{"compound": "NiAg5Cu6Sn4", "space_group": "Pm", "system": "neutral Ag-on-Cu antisite (next to 2 Ag, 4 Cu, 2 Ni and 4 Sn), 32-atom cell, from the pure elements", "method": "DFT-PBEsol", "E_f [eV]": 0.17}
{"compound": "B1 Ca1 N1 Pd1", "space_group": "P4/nmm", "system": "Sr_Ca, 1 of 16 replaced", "method": "DFT-r2SCAN", "lattice constant a [Å]": 3.776, "unit-cell edge length c [Å]": 7.607, "mean distance between the dopant and its 5 nearest neighbours [Å]": 2.686, "ΔV/V (per-atom volumes) [%]": 0.646}